DFT results

At the the Bethe-Salpeter equation (on r²SCAN's bands) level, LiAlSi2N4 (Pc) (gap: HSE06) shows a BSE binding energy of the lowest singlet exciton of 0.369 eV, an offset above S1 of the lowest singlet exciton that is not optically dark of 5 meV and an energy of the lowest singlet exciton relative to the lowest triplet of 74.1 meV.